First-principles data

* bare Pd(111), surface Pd atom (bonded to 9 Pd, and to Ga of the adsorbate; level with the adsorbate-free surface's top heavy atom; one of 3 alike) beside reacted GaMe3 (split into CH3Ga (on Pd) and 2 × CH3 (on Pd)), coverage 0.95 per nm²: RPBE ΔSCF on r2SCAN+rVV10 geometries (remark: its lab check passed, but had no case like this; other products may be lower) binding energy of the Pd 3d5/2 photoemission line (zero at the Fermi level, calibrated using one measured line) 335.32 eV, Pd 3d5/2 chemical shift referenced to the substrate's own Pd 3d5/2 line 0.24 eV